According to DFT (r2SCAN), Cu4Mg2S3Se3 [P3m1] has a computed band gap of 0.00 eV. According to GW (G₀W₀@PBE), YLaO3 [P3m1] has a computed band gap of 5.66 eV.